First-principles data

Zn2AgPt2(100) surface (#127), 11.0 Å film / DFT-r2SCAN / vacuum work function: 4.7 eV